SevenNet-0 (machine-learned potential) predicts that Mo2La2C3 (space group C2/m) (biaxially strained by +3% in the (100) plane, cell otherwise fixed) has an E_strain of 19.66 meV atom⁻¹ and a mean in-plane normal stress in the tension-positive convention of 5.788 GPa.
rigid-ion Morse (force field) gives SiO2 (space group P6322) (-1.6% uniaxial deformation along [0001]) (remark: doubtful) an E_strain of 2.735 meV atom⁻¹ and a stress along the uniaxial loading direction (positive for tension) of -3.205 GPa.
MACE-MPA-0 (machine-learned potential) predicts that AgCu3Ni6Ca2 (space group Imm2) (uniaxial [001] strain of +1.5%, laterally clamped) has an E_strain of 1.603 meV atom⁻¹ and a stress along the uniaxial loading direction (positive for tension) of 2.258 GPa.
vdW-DF-C09 gives HgO (space group P3221) (+1.5% biaxial strain in the (10-10) plane) an E_strain of 1.911 meV atom⁻¹ and a mean in-plane normal stress in the tension-positive convention of 1.371 GPa.
MEAM (force field) gives CoNi3 (space group P-6m2) (+0.5% biaxial strain in the (0001) plane) an E_strain of 0.673 meV atom⁻¹ and a mean in-plane normal stress in the tension-positive convention of 1.942 GPa.
PET-MAD-S 1.6 (machine-learned potential) predicts that In5AlGa2PAs7 (space group Pm) (-1.5% biaxial strain in the (100) plane) has an E_strain of 4.317 meV atom⁻¹ and a mean in-plane normal stress in the tension-positive convention of -1.824 GPa.
GGA-PBEsol gives Ga3In3PAs5 (space group R3) (+0.5% uniaxial deformation along [0001]) an E_strain of 0.212 meV atom⁻¹ and a stress along the uniaxial loading direction (positive for tension) of 0.598 GPa.
PBEsol+D3(BJ) predicts that CdHgSSe (space group P3m1) (-2.4% biaxial strain in the (0001) plane) has an E_strain of 7.370 meV atom⁻¹ and a mean in-plane normal stress in the tension-positive convention of -1.863 GPa.
r2SCAN meta-GGA gives Cd3MgS3Se (space group Pmmm) (-0.75% (100) biaxial strain) an E_strain of 1.208 meV atom⁻¹ and a mean in-plane normal stress in the tension-positive convention of -1.086 GPa.
MACE-MPA-0 (machine-learned potential) gives Co4RuNb (space group F-43m) (+0.75% (111) biaxial strain) an E_strain of 1.556 meV atom⁻¹ and a mean in-plane normal stress in the tension-positive convention of 2.636 GPa.
GFN1-xTB (tight binding) gives Bi3SbSeTe5 (space group R3m) (biaxially strained by +3% in the (0001) plane, cell otherwise fixed) an E_strain of 15.22 meV atom⁻¹ and a mean in-plane normal stress in the tension-positive convention of 2.582 GPa.
PET-MAD-S 1.6 (machine-learned potential) predicts that K4Na2SbBi (space group P-6m2) (-3.6% uniaxial deformation along [1-100]) has an E_strain of 4.600 meV atom⁻¹ and a stress along the uniaxial loading direction (positive for tension) of -1.081 GPa.
r²SCAN+D3(BJ) gives CuAu-ordered InCuS2 (-1.6% (001) biaxial strain) an E_strain of 2.982 meV atom⁻¹ and a mean in-plane normal stress in the tension-positive convention of -1.319 GPa.
GGA-PBEsol predicts that CdHgS2 (space group R3m) (-0.75% biaxial strain in the (10-10) plane) has an E_strain of 0.682 meV atom⁻¹ and a mean in-plane normal stress in the tension-positive convention of -0.582 GPa.
MACE-MPA-0 (machine-learned potential) gives CoLiN (space group Pmn21) (+1.5% (010) biaxial strain) an E_strain of 1.449 meV atom⁻¹ and a mean in-plane normal stress in the tension-positive convention of 1.587 GPa.
PET-MAD-S 1.6 (machine-learned potential) gives AlCuAgNi (space group Pmmm) (+1% (001) biaxial strain) an E_strain of 1.550 meV atom⁻¹ and a mean in-plane normal stress in the tension-positive convention of 1.877 GPa.
rVV10 predicts that B3N2As (space group R32) (-2.25% biaxial strain in the (0001) plane, other dimensions held) has an E_strain of 16.21 meV atom⁻¹ and a mean in-plane normal stress in the tension-positive convention of -9.107 GPa.
SevenNet-l3i5 (machine-learned potential) predicts that HgCu2SiSeS2Te (space group Cm) (+2% uniaxial deformation along [001]) has an E_strain of 1.280 meV atom⁻¹ and a stress along the uniaxial loading direction (positive for tension) of 0.927 GPa.
GGA-PBEsol gives Ni8N (space group Fm-3m) (+1.5% uniaxial deformation along [001]) an E_strain of 1.214 meV atom⁻¹ and a stress along the uniaxial loading direction (positive for tension) of 2.595 GPa.
GGA-PBEsol predicts that Ag2CaSrAsP (space group P-3m1) (+3% (0001) biaxial strain) has an E_strain of 20.48 meV atom⁻¹ and a mean in-plane normal stress in the tension-positive convention of 4.714 GPa.
r2SCAN meta-GGA gives Ti2N2S (space group Cmc21) (uniaxial [001] strain of +2%, laterally clamped) an E_strain of 2.235 meV atom⁻¹ and a stress along the uniaxial loading direction (positive for tension) of 2.006 GPa.
rSCAN predicts that SC16 GaAs (space group Pa-3) (-3% uniaxial deformation along [111]) has an E_strain of 7.553 meV atom⁻¹ and a stress along the uniaxial loading direction (positive for tension) of -3.825 GPa.
PET-OMat-S (machine-learned potential) gives NiAgS2 (space group P63/mmc) (+1.5% (0001) biaxial strain) an E_strain of 2.733 meV atom⁻¹ and a mean in-plane normal stress in the tension-positive convention of 1.588 GPa.
PET-OMAD-S (machine-learned potential) gives Ti2S3 (space group R-3) (-1.5% uniaxial deformation along [11-20]) an E_strain of 1.485 meV atom⁻¹ and a stress along the uniaxial loading direction (positive for tension) of -1.815 GPa.
PET-OMAD-S (machine-learned potential) predicts that Zn2AgCu3Si2Te8 (space group C2) (biaxially strained by +1% in the (010) plane, cell otherwise fixed) has an E_strain of 1.920 meV atom⁻¹ and a mean in-plane normal stress in the tension-positive convention of 1.114 GPa.
PET-OMAD-S (machine-learned potential) gives BiCuO2 (space group P21/m) (-2.25% (001) biaxial strain) an E_strain of 4.330 meV atom⁻¹ and a mean in-plane normal stress in the tension-positive convention of -1.848 GPa.
SevenNet-0 (machine-learned potential) gives ZrSc4O (space group C2/c) (+3% uniaxial deformation along [100]) an E_strain of 0.195 meV atom⁻¹ and a stress along the uniaxial loading direction (positive for tension) of -1.146 GPa.
r²SCAN+D3(BJ) predicts that Pt5S8Se2 (space group P-3m1) (+3% uniaxial strain along [1-100]) has an E_strain of 8.325 meV atom⁻¹ and a stress along the uniaxial loading direction (positive for tension) of 4.802 GPa.
MACE-MPA-0 (machine-learned potential) gives SrSbS4 (space group P-1) (biaxially strained by +3% in the (001) plane, cell otherwise fixed) an E_strain of 5.232 meV atom⁻¹ and a mean in-plane normal stress in the tension-positive convention of 0.948 GPa.
GGA-PBEsol gives BiNaS2 (space group I41/amd) (uniaxial [110] strain of +1%, laterally clamped) an E_strain of 0.708 meV atom⁻¹ and a stress along the uniaxial loading direction (positive for tension) of 1.051 GPa.
SevenNet-0 (machine-learned potential) gives double perovskite NbLa2LiO6 (biaxially strained by +2.4% in the (001) plane, cell otherwise fixed) an E_strain of 9.933 meV atom⁻¹ and a mean in-plane normal stress in the tension-positive convention of 4.665 GPa.
PET-OMAD-S (machine-learned potential) gives CuIr2Zr3 (space group Cmmm) (uniaxial [001] strain of -4.5%, laterally clamped) an E_strain of 21.85 meV atom⁻¹ and a stress along the uniaxial loading direction (positive for tension) of -8.866 GPa.